* HgCu3S8 in R-3: derived from the RPA on formation and cohesion (on r²SCAN's orbitals) RPA formation energy per S atom -0.18 eV
* SnS3 in P2_1/m: derived from the RPA on formation and cohesion (on r²SCAN's orbitals) RPA formation energy per S atom -0.48 eV